Simulation summary

amorphous SiCN:H dielectric whose H atomic fraction is 39% (represented by Si36N22C28H54), reaction Si-C + H2O → Si-OH + H-C of one molecule with one Si-C bond, at one 1.91 Å bond picked for a low transition state, with the attacked Si bonded to 1 N and 3 C, and the leaving C to 4 Si at angles of 99°, 102° and 108° to the bond by r²SCAN+rVV10 (remark: not checked against measurements; the glass is a bond-switching model) -> energy of the molecule beside the bond before it reacts (relative to the free gas and the empty glass) -0.23 eV
amorphous phase of Si4O5N2, reaction Si-O + NH3 → Si-NH2 + H-O of one molecule with one Si-O bond, at one 1.62 Å bond picked as typical, with the attacked Si bonded to 3 O and 1 N, and the leaving O to 2 Si at an angle of 124° to the bond by PBE0-D3(BJ) on r²SCAN+rVV10 geometries (remark: not checked against measurements; a learned potential made the glass) -> energy of the molecule beside the bond before it reacts (relative to the free gas and the empty glass) -0.26 eV